Computed values

Compound, Symmetry, Functional, Result
Cr2F12Li3Na3 garnet, -, r2SCAN+U, Cr 3d orbital occupancy per atom 3.9; barycentre of the filled part of the Cr 3d band referenced to the valence band edge E_v -1.98 eV; F 2p orbital occupancy per atom 5.7; barycentre of the filled part of the F 2p band referenced to the valence band edge E_v -3.53 eV
monoclinic At4Ba4Te, C2/m, r2SCAN+rVV10, At 6p orbital occupancy per atom 5.7; DOS-weighted average of E − E_F over occupied At 6p states -4.73 eV